crystal & space group & case & theory & d_min(Pt–Pt) [Å] & shortest Pt–Rh distance [Å] & d_min(Rh–Rh) [Å] \\
\hline
Rh & Fm-3m, #225 & platinum atoms randomly occupying rhodium lattice sites, 5.8 for every 100 atomic sites of the perfect crystal & PBEsol & 2.70 & 2.66 & 2.63 \\